Simulation summary

Compound & Symmetry & System & Method & Average outward displacement of the defect's nearest neighbors [Å] & Maximum host-atom displacement [Å] \\
\hline
Na$_2$CdBr$_4$ & Cmmm & neutral vacancy on the bromine sublattice (V$_{Br}$) (4-fold site), periodic cell with 28 atoms & r2SCAN & 0.025 & 0.243 \\
Ga$_6$P$_4$AsSb & Pm & neutral antimony-on-gallium antisite (Sb$_{Ga}$) (site 4 of 6), periodic cell with 24 atoms & r2SCAN & 0.176 & 0.411 \\
Nb$_2$CrMn & Fm$\bar{3}$m & neutral niobium-on-chromium antisite (Nb$_{Cr}$), periodic cell with 32 atoms & r2SCAN & 0.054 & 0.054 \\
VRh2Ga & I4/mmm & neutral Ga-on-V antisite, 32-atom cell & r2SCAN & 0.018 & 0.051 \\